{"formula": "Re diffusion along the (11-21)[1-100] symmetric tilt grain boundary in hcp Ru", "xc": "r²SCAN", "remark": "this method missed its lab check", "activation energy including any defect formation (along [1-100]) [eV]": 3.35, "activation energy including any defect formation (along [11-2-6]) [eV]": 3.41, "activation energy in the easiest direction minus the bulk's [eV]": -1.95, "activation energy in the easiest direction minus the bulk's, plus the segregation energy [eV]": -1.99}
{"formula": "Sn diffusion along the Σ11 symmetric tilt grain boundary of fcc Rh with boundary plane (113) and tilt axis [1-10]", "xc": "RPBE", "remark": "the same calculation in r2SCAN missed its lab check", "activation energy including any defect formation (along [1-10]) [eV]": 2.14, "activation energy including any defect formation (along [33-2]) [eV]": 2.84, "activation energy in the easiest direction minus the bulk's [eV]": -1.03, "activation energy in the easiest direction minus the bulk's, plus the segregation energy [eV]": -1.30}